First-principles data

Within r2SCAN, migration of the vanadium interstitial in titanium monosilicide in Pnma (a > c > b) is found to have a Bader charge of V in the lowest-energy configuration of 0.14 e, a V magnetic moment in the lowest-energy configuration of 0 μ_B, a ground-state relaxation volume of 18.8 Å^3, a minimum V-Ti distance in the ground state of 1.87 angstrom and a minimum V-Si distance in the ground state of 2.21 angstrom.
One impact of a neutral 25 eV Ar atom on clean TiN(100) (incident along the normal, aimed at a point 0.1 Å from the highest Ti atom, on a line that passes 0.10 Å from Ti 0.2 Å below the top and 0.10 Å from N 2.2 Å below the top, slab at 0 K, at the moment of the greatest force on the projectile) was studied in r2SCAN (remark: not checked against measurements; one trajectory, not a mean), where its E$_{pot}$ relative to the resting slab plus the isolated projectile equals 15.79 eV.
Within PBEsol ΔSCF on r²SCAN+rVV10 geometries, a Ga atom (bonded to 3 Cl, and to Rh of the surface) of intact adsorbed GaCl3 on clean (111) surface of rhodium (areal coverage of 1.01 per square nanometer) (remark: its lab check passed, but had no case like this; its calibration, in a metal, may not carry over; at best metastable, as a reacted form is lower) is found to have an E$_{B}$(Ga 2p3/2) (E$_{F}$ = 0, calibrated to one experimental line) of 1116.64 eV.
A C atom (in C4H12N2Zr; bonded to 3 H and N; one of 4 alike) of the adsorbed product of the step O-H* + O-Zr(NMe2)3* → (O)2Zr(NMe2)2* + HNMe2 (earlier: Zr(NMe2)4 binds at O-H and loses NMe2 as HNMe2) on surface-hydroxylated m-HfO$_{2}$(-111) (2.3 OH_t and 2.3 OH_br per nm²) (areal coverage of 0.76 per square nanometer) was studied in PBEsol ΔSCF on r²SCAN+rVV10 geometries (remark: not checked against measurements; the product may have lower forms), where its core-electron binding-energy shift, C 1s, relative to C bonded to 3 H and N in Zr(NMe2)4 gas, averaged over 8 such sites equals -0.41 eV.
Within r2SCAN, V_O + H near the interface of a-HfO$_{2}$ on a-InGaZnO$_{4}$ (within non-crystalline InGaZnO$_{4}$, 2.0 Å from interface no. 2) (remark: one site in one model; shallow levels aren't counted; the passivant doesn't stay bonded at the defect; includes a wider rearrangement of the stack; its depth differs with its charge) is found to have an equilibrium charge state over the entire bandgap of amorphous InGaZnO$_{4}$ of 3 e.
C on O's site with added H near the interface of amorphous Al2O3 on amorphous InGa3Zn2O8 (1.8 Å into the amorphous InGa3Zn2O8 from interface 1) was studied in HSE06 (remark: one site in one model), where its M$_{tot}$ (spin) for charge state -1 equals 0.00 μ_B.
A C atom (in C4FeO4; bonded to O and Fe; one of 4 alike) of the adsorbed product of the step Fe(CO)5 → Fe(CO)4* + CO on α-cristobalite SiO$_{2}$(101) with 4.9 Q³ silanols/nm² (areal coverage of 0.61 per square nanometer) was studied in HSE06 ΔSCF on r²SCAN+rVV10 geometries (remark: not checked against measurements; the product may have lower forms; less sure, as electrons probably drifted into a level that the hole pulls down), where its core-level C 1s binding-energy shift (relative to C bonded to O and Fe in gaseous Fe(CO)5, a mean over 5 such atoms) equals -1.56 eV.
Within r2SCAN, an O atom (bonded to 2 In, 1 Ga and 1 Zn; 3.04 Å from the defect) at an O vacancy (charge 0; the missing O was bonded to 2 In, 1 Ga and 1 Zn; nearest metals In at 1.7 Å, Zn at 1.9 Å, Ga at 2.1 Å, In at 2.7 Å and Zn at 3.7 Å) in a-InGaZnO (In:Ga:Zn = 2:1:3) (remark: such values missed their lab check; a learned potential made the glass) is found to have a nuclear quadrupole coupling constant C_Q of ¹⁷O of -3.65 MHz and an asymmetry parameter of the nuclear quadrupole interaction of 0.49.